Simulation summary

monoclinic Zn11CoHf (space group C2/m) by r2SCAN → spontaneous magnetization 0.078 T, spin polarization of the density of states at the Fermi level -29 %